At the BEEF-vdW level, hexagonal ScTi3N4 (scandium titanium nitride) (P63/mmc) (in the unit cell of YTi3N4) shows a near-Fermi-level density of states (DOS, window half-width ≈ 0.4 eV) of 0.410 states/eV per atom.

According to r2SCAN+SOC, monoclinic Ti-V-Rh compound TiVRh (P2/c) (under biaxial strain of -1.5% in the (001) plane) has a near-Fermi-level density of states (DOS, window half-width ≈ 0.4 eV) of 0.956 states/eV per atom.

According to optB86b-vdW, monoclinic NbSTe (Cm) (3 GPa) (remark: doubtful: the average over energy may be far from the value at the Fermi level itself, and can even change the other way) has a near-Fermi-level density of states (DOS, window half-width ≈ 0.4 eV) of 0.703 states/eV per atom.

At the DFT (PBEsol) level, La3Ni2N6 (I4/mmm) (at 3 GPa) (remark: doubtful: the average over energy may be far from the value at the Fermi level itself, and can even change the other way) shows a near-Fermi-level density of states (DOS, window half-width ≈ 0.4 eV) of 0.656 states/eV per atom.

According to DFT (PBEsol), rhombohedral In2AuAg3MgCa (R-3m) has a near-Fermi-level density of states (DOS, window half-width ≈ 0.4 eV) of 0.317 states/eV per atom.

According to r2SCAN meta-GGA, orthorhombic AgTlS2 (silver thallium sulfide) (Amm2) has a near-Fermi-level density of states (DOS, window half-width ≈ 0.4 eV) of 0.276 states/eV per atom.

At the r2SCAN meta-GGA level, rhombohedral B7N5P2 (R3m) ((11-20)-plane biaxial strain: +1.5%, cell clamped out of plane) shows a near-Fermi-level density of states (DOS, window half-width ≈ 0.4 eV) of 0.048 states/eV per atom, a total energy per atom referenced to zero strain of 7.079 meV atom⁻¹ and an average of the two in-plane principal stresses (tension taken as positive) of 10.53 GPa.

At the r2SCAN meta-GGA level, Ca4Ir4Si3Ge (R3) shows a near-Fermi-level density of states (DOS, window half-width ≈ 0.4 eV) of 0.533 states/eV per atom.

According to DFT (PBEsol), rhombohedral Zr3O (zirconium oxide) (R32) has a near-Fermi-level density of states (DOS, window half-width ≈ 0.4 eV) of 0.635 states/eV per atom.

At the TASK level, orthorhombic Pt-Pd-In compound Pt3Pd2In (Fddd) (under biaxial strain of -1% in the (001) plane) shows a near-Fermi-level density of states (DOS, window half-width ≈ 0.4 eV) of 0.761 states/eV per atom.

According to HSE06 hybrid DFT, orthorhombic CoNi5Si6 (cobalt nickel silicide) (Pmm2) has a near-Fermi-level density of states (DOS, window half-width ≈ 0.4 eV) of 0.154 states/eV per atom.

According to DFT (PBEsol), trigonal WNb2Si3C6 (P3m1) has a near-Fermi-level density of states (DOS, window half-width ≈ 0.4 eV) of 0.389 states/eV per atom.